## NbSSe in R3m
rSCAN results
DOS near EF (about ±0.2 eV): 0.836 states/eV per atom
average vF: 2.470 10⁵ m/s

## PdPtSbCd in P3m1
PBE results
DOS near EF (about ±0.2 eV): 0.456 states/eV per atom
average vF: 7.926 10⁵ m/s

## TaN in P6_3/mmc
PBEsol results
DOS near EF (about ±0.2 eV): 0.170 states/eV per atom
average vF: 4.383 10⁵ m/s

## Na4AgAlSn2 in C2/m, +2% uniaxial strain along [001]
PBEsol results
remark: doubtful
DOS near EF (about ±0.2 eV): 0.157 states/eV per atom

## Ba2PtAuAs2 in P-6m2, -0.75% biaxial strain in the (11-20) plane
PBEsol results
DOS near EF (about ±0.2 eV): 0.374 states/eV per atom

## Cu2PbSnTe4 in I-4, +2.4% biaxial strain in the (100) plane, other dimensions held
PBEsol results
DOS near EF (about ±0.2 eV): 0.488 states/eV per atom
E_strain: 9.578 meV atom⁻¹
average in-plane stress (σxx + σyy)/2 (tensile > 0): 1.982 GPa

## Pt2NiCuAl5 in P3m1, at a pressure of 1.5 GPa
PW91 results
DOS near EF (about ±0.2 eV): 0.492 states/eV per atom

## Ag3Cu4Al3 in P3m1, +4.5% biaxial strain in the (0001) plane
PBE+SOC results
DOS near EF (about ±0.2 eV): 0.279 states/eV per atom